Simulation summary

Q: What does DFT (PBEsol) give for S substituting for P in Y8GeP3Se4 (space group R-3m) (1 in 6)?
A: The density of states within about 0.4 eV of the Fermi level is 0.315 states/eV per atom.

Q: What does vdW-DF3-opt2 give for a rhombohedral Ga4BAs3Sb2(11-20) slab (space group R3m, rhombohedral) (4.0 Å thin film) (remark: doubtful: it includes the strain energy of another functional's geometry)?
A: The surface energy is 0.6 J/m2.

Task: estimate the DFT (r2SCAN) result for Vac_{Ta}^× (site 2 of 3) in trigonal Ta10Ga6C (space group P-31m, trigonal) (supercell size: 34 atoms).
Answer: density of states within about 0.4 eV of the Fermi level 0.438 states/eV per atom

Q: What does MACE-MPA-0 (machine-learned potential) give for Ni_{Pd} in antiperovskite Co3PdN (site fraction 1/8)?
A: The substitution energy is 0.4 eV.